| Compound | Symmetry | Case | Functional | Remark | Result |
|---|---|---|---|---|---|
| aqueous reaction of water with the HfO2 model cluster Hf(OH)3-OHf(OH)3 that breaks the Hf–O bond | - | model with 2 extra explicit waters, bond hydrolysis in pure water | LC-ωPBE-D3(BJ)/SMD//B3LYP-D4 | this method missed its lab check; the change with temperature is unreliable; the metal has fewer neighbors than in many solids, so may react far more easily than its film; the metal may hold too few waters; ωB97M-V's barriers on metals are below measured ones; forms with a further bridge, which can be much lower, were left out | log10 of the Eyring rate per bond in s⁻¹ (80 °C, in pure water) 5.1; log10 of the Eyring rate per bond in s⁻¹ (160 °C, in pure water) 6.5 |
| (111) BaF2 | - | reaction Ba* + 2 F* + HNMe2(g) → Ba vacancy + BaF(NMe2)(g) + HF(g) at a top Ba atom (originally bonded to 7 F), 1.48 nm² surface cell | ωB97M-V//r²SCAN+rVV10 | r2SCAN+rVV10 missed its lab check on which materials etch | overall reaction energy per atom removed 7.92 eV |
| GeS2 glass | - | one CH4 molecule, at one cell's bottleneck, in a ring of 12 Ge and 12 S atoms, centred 2.61 Å from the nearest atom of the undisturbed glass, closest contact H to S 2.55 Å | PBE0-D3(BJ) on r²SCAN+rVV10 geometries | not checked against measurements; a learned potential made the glass | barrier to permeation (highest point of the easiest path through the glass, relative to the free gas) 0.21 eV; barrier to diffusion (highest point of the easiest path through the glass, relative to the lowest site) 0.58 eV |
| bare β-Si3N4(10-10) | - | surface Si atom (bonded to 4 N; 0.6 Å below the adsorbate-free surface's top heavy atom; one of 3 alike) beside intact adsorbed HNMe2, coverage 0.76 per nm² | HSE06 ΔSCF on r²SCAN+rVV10 geometries | its lab check passed, but had no case like this; a bond of the surface opens | core-level Si 2p3/2 binding energy (from the vacuum level of the adsorbate-free surface, calibrated to one measured line) 108.38 eV; core-level Si 2p3/2 binding-energy shift (relative to the substrate's own line) 0.94 eV |
| Ir(111) with a quarter monolayer of O adsorbed at fcc hollows in a (2×2) pattern | - | surface Ir atom (bonded to 9 Ir, and to C of the adsorbate; 1.1 Å below the adsorbate-free surface's top heavy atom) beside reacted Co(CO)3(NO) (split into C2CoNO3 (on Ir) and CO (on Ir and O)), adsorbed at a surface density of 0.98 × 10¹⁴ per cm² | r²SCAN on r²SCAN+rVV10 geometries | other products may be lower | Bader charge of Ir (ground state) 0.05 e; Bader charge of Ir (with the core hole, counting its charge) -0.10 e |
| 2H-AlN | - | Fe replacing Al (FeAl), charge +1, spin 2, about C3v symmetry, nucleus: N with 3 Al at 1.90 to 1.94 Å and 1 Fe at 1.91 Å, 1.91 Å from the atom with the most spin, mean of 3 alike | r²SCAN on HSE06 geometries | - | quadrupole coupling eQVzz/h of ¹⁴N 0.95 MHz; net spin on the atom (in its Voronoi cell) 0.171 electrons |
| interstitial N near the interface of amorphous Al2O3 on amorphous InGa3Zn2O8 | - | 0.7 Å into the amorphous InGa3Zn2O8 from interface 2, bonded to 1 In + 2 O at charge +3, bonded to 1 Ga + 1 O + 2 Zn at charge -1 | hybrid DFT (HSE06) | one site in one model | net spin moment (charge state 0) 1 μB; length of the N atom's shortest bond, to O (charge state 0) 1.335 Å; intrinsic atomic orbital (IAO) charge of the N atom (charge state 0) -0.32 e; largest Hirshfeld spin of one atom, on N (charge state 0) 0.61 μB |
| Pd2Si | P-62m | isolated [2-1-10] nanowire with a diameter of 0.87 nm, made, 27 atoms per unit cell, composition Pd18Si9, T = 300 K, transport along the wire axis | RPBE on rescaled r²SCAN geometries | not checked against measurements; partly reconstructed from the ideal cut; very sensitive to the Fermi level | ballistic conductance 2.99 G₀; ballistic conductance per cross-sectional area 0.383 ×10¹⁵ S/m²; ratio to the bulk's ballistic conductance per area 1.07; ratio to the bulk's conductivity (at the same constant relaxation time) 0.893 |
| hydroxylated monoclinic HfO2(-111) slab carrying 2.3 bridging and 2.3 terminal OH groups per square nanometer | - | band of the Hf-O stretch of OH bonded to Hf and Zn (one mode per cell) at the reacting site after the step O-H* + ZnEt2 → O-ZnEt* + C2H6, cell area 1.3 nm² | rev-vdW-DF2 | such values missed their lab check in r2SCAN+rVV10; the product may have lower forms | harmonic wavenumber 460 cm-1 |
| initially bare Cu(111), then modified (added N: 13.7 per nm²) | - | recoil ejection of N from the surface, kick along the outward normal to the N atom, which has 4 N-Cu bonds to the surface and is outermost, 0.66 nm² cell at 0 K | r²SCAN molecular dynamics | not checked against measurements; may be off, as the trajectory didn't conserve energy well | outward kinetic energy left to the N once it has escaped (estimated after a recoil of 6.271 eV) 0.07 eV |
| Sc2O3 glass | - | one Kr atom, most stable location in one simulation box, center-to-nearest-atom distance in undisturbed glass: 0.98 Å, shortest contact: Kr···O 2.66 Å | rev-vdW-DF2 on r²SCAN+rVV10 geometries | not checked against measurements; a learned potential made the glass; bonds of the glass change | solution energy (from the free gas, negative if bound) 2.74 eV |
| low-density amorphous structure of InGaZnO4 at 5.53 grams per cubic centimetre | - | O atom (neighbours In at 2.05 Å (which has 5 O), In at 2.08 Å (5 O), In at 2.13 Å (6 O); 2.53 Å from the defect) at an O vacancy with one H 2.7 Å away (charge -1; as H on metal; the missing O was bonded to 1 Ga and 2 Zn; the metals nearest to the vacant site are Ga at 1.4 Å, Zn at 1.8 Å, Ga at 2.9 Å, Zn at 3.4 Å and Ga at 3.7 Å) | LAK ΔSCF on r²SCAN geometries | not checked against measurements; a learned potential made the glass; metals trap two of the electrons, and in HSE06 such forms are almost never as stable as charge +1; without the cell's charged background, about 0.2 eV higher per unit of positive charge | core-level O 1s binding-energy shift (relative to its element's mean in the defect-free film) -0.49 eV |
| hydroxylated α-Al2O3(0001) surface with 15.3 bridging OH groups per nm² | - | band of the rock of CH3 bonded to C (mixed with the twist of CH2 bonded to C and Zn; wag of CH2 bonded to C and Zn; the lower in wavenumber of 2 such; 2 modes per cell) at the reacting site after the step O-SiMe3* + ZnEt2 → O-ZnEt* + SiMe3Et (earlier: SiMe3(NMe2) binds at O-H and loses NMe2 as HNMe2), cell area 1.4 nm² | r²SCAN+rVV10 | not checked against measurements; the product may have lower forms | infrared intensity (per cell, field normal to the surface) 1.4 km/mol |
| H-passivated Si(001)-2×1 | - | reaction CH3(g) + H* → CH4(g) (abstraction by a radical) at a surface Ge atom next to Si, 2.36 nm² supercell | r²SCAN+rVV10 | - | zero-point correction to the activation barrier (from the adsorbed state) 0.00 eV; zero-point correction to the transition-state energy (relative to the separated reactants) 0.03 eV; zero-point correction to the adsorption energy before reaction 0.03 eV; zero-point correction to the reaction energy (from the separated reactants to the separated products) 0.20 eV |
| single Mo adatom on the Al(111) surface whose outermost layer is one-quarter Mg | - | - | r²SCAN+rVV10 | not checked against measurements; the adatom is metastable, as it's lower once it enters or rearranges the surface; a lower route may have been missed; functionals disagree on its spin; the added element's arrangement is assumed | barrier for exchange with a surface atom 0.555 eV |
| (100) surface of rock salt (Fm-3m) GaN | - | chemical potential of water -1.0 eV, referenced to the energy of a free H2O molecule at 0 K, lowest-energy termination identified | r²SCAN+rVV10 | this method missed its lab check | surface energy -0.28 J/m² |
| Ga3AlP4 | P-43m | Sr on Al's site, an ordered alloy | hybrid DFT (HSE06) | a charge may not be stable; not checked against measurements | transition level above valence band (+1/0) 0.05 eV; transition level below conduction band (+1/0) 2.24 eV |
| N substituting for O near the a-SiO2/a-InGaZnO4 interface | - | within non-crystalline InGaZnO4, 1.3 Å from interface no. 1 | HISS | one site in one model; a metastable level in HSE06; includes a wider rearrangement of the stack; a lower state of another sort isn't counted; an unsure charge correction; the same calculation in HSE06 missed its lab check | transition level above valence band of amorphous InGaZnO4 (+5/+4) 2.42 eV |
| NiAl | Pm-3m | vanadium diffusion via vacancies, Al-site species + V_Al pair, chemical-potential range cut off by elemental precipitation or spontaneous vacancies, stability against other compounds not imposed | DFT (r2SCAN) | this method missed its lab check; diffusion in real samples may be far faster | activation energy of diffusion with equilibrium vacancies (Ni-rich) 2.99 eV; activation energy of diffusion with equilibrium vacancies (Al-rich) 4.05 eV |
| thermal ALD of TiSi on Si-terminated TiSi(210) (axes b < c < a) from Ti(CH3)2Cp2, then SiH3N(CH3)2 | - | doses: 10 Pa for 2 s then 100 Pa for 10 s, with 5 s purges | a mean-field microkinetic model on r²SCAN+rVV10//rev-vdW-DF2 (worse than guessing on published processes) | this model missed its lab check; growth from the precursor alone may be false; the model has no sink for the precursor's carbon, so any that stays limits growth; no growth of TiSi, with solid C favoured; that may be false, as this functional puts deposition too far uphill | net Si growth per cycle (300 °C) 0.00 atoms/nm²; net Ti growth per cycle (300 °C) 0.00 atoms/nm² |
| bare (110)-oriented GaAs substrate | - | etch step *Ga + *AsH2 + HCl(g) → *Ga-Cl + AsH3(g) (HCl turning AsH2 into AsH3; once the site has reacted with 2 HCl), 1.35 nm² surface cell | HSE06-D3(BJ)//r²SCAN+rVV10 | its k-points omit Γ, so the gap may be too wide | lowest unoccupied level of the slab (after the step, with any gaseous product gone, relative to vacuum) -4.55 eV |
| Cu(P(CH3)3)(acac) adsorbed on Al-terminated θ-CuAl2(001) precovered with 2.7 CH3CH(CH2)CH3 per nm² | - | 1.83 nm² cell, acac: acetylacetonate | optB88-vdW//rev-vdW-DF2 | the same calculation in rev-vdW-DF2 missed its lab check on clean surfaces; the surface itself rearranges; a bond is so stretched that an adsorbate may be little more than its pieces; the layer rearranges into a higher form than its reference, and a lower one may exist; an adsorbed state may be short-lived; it may split as it lands; the search may have missed a lower arrangement of the layer | adsorption energy (negative if bound) -4.13 eV; change in adsorption energy from the clean surface (positive if weaker) -0.14 eV |
| gas-phase reaction Rh(Me-amd)(CO)2 → Rh(CO)2 + Me-amd | - | Me-amd: N,N'-dimethylacetamidinato | a collision-limit estimate on ωB97M-V//PBE0-D3(BJ) | not checked against measurements; unsure, as CCSD(T) disagrees | log10 of an upper bound on the high-pressure rate constant in s⁻¹ (400 °C) -8.0 |
| diamond cubic Si | - | As substitutional adjacent to a S substitutional (AsSi–SSi), lowest-energy structure taken separately for each charge | hybrid DFT (HSE06) | - | relaxation volume (charge 0) 2.1 Å³; slope of the formation energy with tensile biaxial strain in the (001) plane (charge 0) -16 meV/%; slope of the formation energy with tensile strain under uniaxial stress along [110] (charge 0, minimum over orientations) -49 meV/%; slope of the formation energy with tensile strain under uniaxial stress along [110] (charge 0, maximum over orientations) 34 meV/% |